Computed values

zinc-blende GaP in F-43m, Cd on Ga's site next to a vacancy of P, charge -2
functional: r²SCAN
Bader charge of Ga (one atom 2.3 Å from the defect's centre): 0.44 e
Bader charge of Ga (mean over 2 atoms 2.5 Å from the defect's centre): 0.55 e
Bader charge of P (one atom 3.1 Å from the defect's centre): -0.80 e
Bader charge of P (mean over 2 atoms 3.2 Å from the defect's centre): -0.80 e
Bader charge of P (mean over 2 atoms 3.7 Å from the defect's centre): -0.79 e
Bader charge of P (mean over 2 atoms 3.9 Å from the defect's centre): -0.81 e

ruthenium monosilicide (RuSi) in Pm-3m, #221, gallium diffusion via vacancies, on Si's site, paired with a vacancy of Si
functional: r²SCAN
Bader charge of Ga (at the transition state): 0.58 e
magnetic moment of Ga (at the transition state): 0 μB
relaxation volume (at the transition state): 2.0 Å³
shortest Ga-Ru distance (at the transition state): 2.29 Å

clean GaAs(110), surface Ga atom (bonded to 3 As, and to C of the adsorbate; 0.3 Å below the adsorbate-free surface's top heavy atom) beside intact adsorbed Pt(MeCp)Me3, coverage 0.74 per nm²
functional: r²SCAN on r²SCAN+rVV10 geometries
remark: partly dissociated, with a bond stretched by over 18%
Bader charge of Ga (ground state): 0.81 e
Bader charge of Ga (with the core hole, counting its charge): 0.76 e

Ta2C in P-3m1, added Ga atom, having taken the site of one C, which it pushed off
functional: r²SCAN
Bader charge of Ga: -0.83 e
magnetic moment of Ga: 0 μB
relaxation volume: 14.9 Å³
shortest Ga-Ta distance: 2.37 Å
shortest Ga-C distance: 2.49 Å